First-principles data

At the GFN1-xTB (tight binding) level, ordered AlP₀.₇₅As₀.₂₅ (Amm2) shows a volume of 21.4 Å³ per atom.
According to PBEsol, a 2D sheet of ordered Mo₀.₅W₀.₅S₂ (biaxial strain ε_∥ = +6%) has a mean distance to the nearest neighbour of 2.435 Å, a height between the outermost atoms of 3.006 Å, a shortest distance from S to its first shell of neighbours of 2.429 Å and a longest distance from S to its first shell of neighbours of 2.452 Å.
At the PBE level, Cr₃SiO₈ (Pmmm) (uniaxial strain ε = +1.6% along [001]) shows a density of states within about 0.4 eV of the Fermi level of 0.325 states/eV per atom, a spin polarisation near the Fermi level of 99.39 %, a largest spin moment on one atom of 1.776 μB, an energy relative to the unstrained cell of 3.081 meV/atom and a uniaxial stress, positive in tension of 6.738 GPa.
According to r2SCAN, cementite (Fe₃C) (Pnma) has a density of states within about 0.4 eV of the Fermi level of 0.613 states/eV per atom, a spin polarisation near the Fermi level of -45.19 % and a largest spin moment on one atom of 2.417 μB.